Simulation summary

MgCd3SeTe3 (Pmm2), neutral Te vacancy (site 1 of 3), 32-atom cell by vdW-DF-cx => calculated largest eigenvalue gap in the neighborhood of the Fermi level 1.193 eV, calculated energy gap between occupied and unoccupied states 1.193 eV
Ga3InSe3Te (No. 156) by LDA => calculated largest eigenvalue gap in the neighborhood of the Fermi level 0.264 eV, calculated energy gap between occupied and unoccupied states 0.264 eV
Fr2H6Pd (No. 225), neutral hydrogen vacancy (VH), 36-atom cell by HSE06 => calculated largest eigenvalue gap in the neighborhood of the Fermi level 1.793 eV, calculated energy gap between occupied and unoccupied states 1.793 eV, M_tot per cell 1 μ_B
Cu2AlBS4 (I-4) by HSE06 => calculated largest eigenvalue gap in the neighborhood of the Fermi level 3.028 eV, calculated energy gap between occupied and unoccupied states 3.028 eV
MgS4Se4Zn7 (No. 1), mercury substituting for zinc (HgZn) (site 2 of 7), 1 in 14 by GW (G0W0 from r²SCAN) => calculated largest eigenvalue gap in the neighborhood of the Fermi level 2.699 eV, calculated energy gap between occupied and unoccupied states 2.699 eV
ordered Sn0.1Ge0.3Si0.6 (No. 119) by HSE06 => calculated largest eigenvalue gap in the neighborhood of the Fermi level 0.830 eV, calculated energy gap between occupied and unoccupied states 0.830 eV
MgNOSc (No. 123), cadmium substituting for scandium (CdSc), 1 in 8 by HSE06 => calculated largest eigenvalue gap in the neighborhood of the Fermi level 2.141 eV, calculated energy gap between occupied and unoccupied states 0.000 eV
GaAl6N7 (Imm2), C substituting for N (site 1 of 4), 14.3% C by optPBE-vdW => calculated largest eigenvalue gap in the neighborhood of the Fermi level 1.640 eV, calculated energy gap between occupied and unoccupied states 0.000 eV
wurtzite BN, nickel substituting for boron (NiB), 1 in 36 by r²SCAN+rVV10 => calculated largest eigenvalue gap in the neighborhood of the Fermi level 3.476 eV, calculated energy gap between occupied and unoccupied states 0.993 eV [experiment: undoped BN (hexagonal, P63/mmc): band gap 6.5 eV (approximate value)]
Al6As5GaP2 (No. 44), neutral aluminum vacancy (VAl) (site 1 of 6), 28-atom cell by PBEsol (remark: doubtful: the cell, or its vacuum, may be too small for this result) => calculated largest eigenvalue gap in the neighborhood of the Fermi level 0.790 eV
PtS10Sn2Zr2 (No. 156) by HSE06+D3(BJ) => calculated largest eigenvalue gap in the neighborhood of the Fermi level 1.307 eV, calculated energy gap between occupied and unoccupied states 1.307 eV
B4Li2O7 (No. 110), fluorine substituting for oxygen (FO) (site 3 of 4), 1 in 28 by DSH (remark: doubtful) => calculated largest eigenvalue gap in the neighborhood of the Fermi level 5.048 eV [experiment: undoped B4Li2O7 (I41cd): optical gap 7.3 eV (absorption edge)]